Simulation summary

- baddeleyite (ZrO2), Ti substituting for Zr (Ti_{Zr}), charge -1, spin 1/2, about C1 symmetry, nucleus: Zr with 7 O at 2.06 to 2.29 Å, 3.43 Å from the atom with the most spin: HSE (remark: hardly checked against measurements for such a metal; the isotropic part lacks core polarization) axial ⁹¹Zr hyperfine coupling b (A∥ = a + 2b) -0.29 MHz